TaWSe2Te2 (space group P3m1), As-for-Se substitution (As_{Se}) (site 2 of 4), 1 in 12
functional: optB88-vdW
density of states within about 0.4 eV of the Fermi energy: 0.408 states/eV per atom

lanthanum vanadite, (100) slab, about 8 Å thick, with Se for the outermost O
functional: DFT (PBEsol)
density of states within about 0.2 eV of the Fermi energy: 0.587 states/eV per atom
electron spin polarization in an energy window around EF: 98.74 %
largest local magnetic moment (spin contribution): 1.534 μB

YSc3Al4N8 (space group Cm)
functional: r2SCAN meta-GGA
formation enthalpy: -1.6 eV atom⁻¹

MgZrRh (100) (space group P4/nmm), 9.7 Å film
functional: DFT (PBEsol)
theoretical bandgap: 0.0 eV

AuInSn (space group Cm)
functional: DFT (PBEsol)
density of states within about 0.4 eV of the Fermi energy: 0.378 states/eV per atom

Sc2Co3Al, (10-10) film, about 9 Å thick (on the ordered crystal's own axes), with Fe for the outermost Co
functional: DFT (PBEsol)
mean nearest-neighbour (NN) spacing: 2.429 Å
z_max − z_min of the atomic positions: 7.306 Å
substituent–host nearest-neighbor distance in the film: 2.340 Å

Mo2O3 (space group R-3c)
functional: DFT (PBEsol)
formation enthalpy: -1.8 eV atom⁻¹

iron(II) tantalate (010) (space group C2/m), 3.8 Å film
functional: r2SCAN+rVV10
total magnetic moment per atom: 0.4 μB per atom

TiNb5Mo6 (space group Immm), neutral Nb vacancy (site 2 of 3), 24-atom cell, from the pure elements
functional: r2SCAN+SOC
remark: doubtful: it includes the strain energy of another functional's geometry
formation energy E_f: 4.5 eV

ZrPd2O6 (space group P-31m), Pt-for-Pd substitution (Pt_{Pd}), 1 in 6
functional: DFT (PBEsol)
ΔE_sub: -0.4 eV

Fe3Si4 (001) (space group C2/m), 8.9 Å film
functional: HSE06 hybrid DFT
theoretical bandgap: 0.0 eV

Ag5Ga4 (space group I4/mmm), (110) surface, 14.0 Å film
functional: MS1
vacuum work function: 4.3 eV

NiAu4 (space group I4/m)
functional: WC
density of states within about 0.2 eV of the Fermi energy: 0.495 states/eV per atom

Mg7Zn2Al2 (010) (space group C2/m), 8.2 Å film
functional: r2SCAN meta-GGA
vacuum work function: 3.5 eV

Fe2Pt3Al (space group Cmmm)
functional: EAM (force field)
polycrystalline shear modulus in the Voigt-Reuss-Hill approximation: 58.43 GPa
E_VRH: 160.3 GPa
Hill-averaged Poisson ratio: 0.372
longitudinal acoustic velocity (polycrystalline average): 4.401 km s⁻¹
S-wave velocity of the polycrystalline material: 1.986 km s⁻¹
Debye temperature from elastic constants: 279.9 K

Ni3Au2In2 (0001) (space group R-3m), 20.0 Å film
functional: DFT-LDA
vacuum work function: 5.0 eV